Computed values

Q: What does PBEsol give for a two-dimensional structure of AlFeP₂S₆ (uniaxial Δa/a0 = -2.4%, with a the shortest lattice vector)?
A: The net moment is 0.30 μB/atom.

Q: What does SevenNet-l3i5 (machine-learned potential) give for zinc-blende InAs [F-43m] (+1.5% biaxial strain in the (110) plane)?
A: The energy relative to the unstrained cell is 3.591 meV/atom and the mean in-plane stress, positive in tension is 1.291 GPa.

Task: estimate the PBEsol result for InGaAl2O6 [R3] (+3% uniaxial strain along [11-20]).
Answer: volume 9.8 Å³/atom

Task: estimate the PBEsol result for T2-MgAl2C2 [P-3m1] (+1.2% biaxial strain in the (0001) plane).
Answer: mean electron mass 0.36 m_e